- (100)-oriented orthorhombic Hf0.5Zr0.5O2 on amorphous Al2O3, O vacancy (charge -1; spin moment 1 μB; at the interface; nearest its centre are Al at 2.1 Å, Hf at 2.1 Å and Zr at 2.1 Å) in a stack: PBEsol on HSE06 geometries (remark: atoms' shifts narrowly missed their lab check; one small model of the interface; the alloy is an ordered stand-in) defect-induced initial-state Al 2p core-level shift for one atom 2.7 Å from the defect center -0.32 eV, initial-state ΔBE(O 1s) due to the defect (single atom, lower ΔBE of 2 site types 2.7 Å from defect center) -0.22 eV, change in O 1s binding energy on introducing the defect (initial-state model, 2-atom average for the higher-valued of 2 kinds of site 2.7 Å from the defect centre) -0.05 eV, defect-induced initial-state O 1s core-level shift for one atom 2.8 Å from the defect center -0.12 eV, defect-induced initial-state O 1s core-level shift for one atom 2.9 Å from the defect center -0.22 eV, defect-induced initial-state O 1s core-level shift for one atom 3.1 Å from the defect center -0.38 eV